First-principles data

Task: estimate the DD-PBE0 on HSE06 geometries result for the Na-S pair (Na$_{Zn}$–S$_{O}$) in wurtzite ZnO (charge 0, spin 1/2, about C3v symmetry, nucleus: Na with 4 O at 2.13 to 2.54 Å and 1 S at 2.60 Å, part of the defect, 2.6 Å from the atom with the most spin) (remark: this charge is never the stable one; the isotropic part lacks core polarization).
Answer: a$_{iso}$(²³Na) -10.4 MHz and anisotropic ²³Na hyperfine constant b (A∥ = a + 2b) 4.70 MHz

Q: What does r2SCAN on HSE06 geometries give for the C-Na pair (C$_{O}$–Na$_{i}$) in low quartz (SiO$_{2}$) (charge 0, spin 1/2, about C1 symmetry, nucleus: Na with 4 O at 2.07 to 2.34 Å, part of the defect, 4.84 Å from the atom with the most spin) (remark: the isotropic part lacks core polarization)?
A: The a$_{iso}$(²³Na) is -0.19 MHz and the anisotropic ²³Na hyperfine constant b (A∥ = a + 2b) is 0.15 MHz.